First-principles data

AFQMC on cohesion (against r2SCAN) run on tetragonal BaCuNbS4 (space group I-4, tetragonal) finished: auxiliary-field quantum Monte Carlo correction to the cohesive energy = 0.03 eV per atom
r2SCAN+rVV10 run on monoclinic BiAsS3 (space group P2_1/c, monoclinic) finished: volume = 25.2 Å³/atom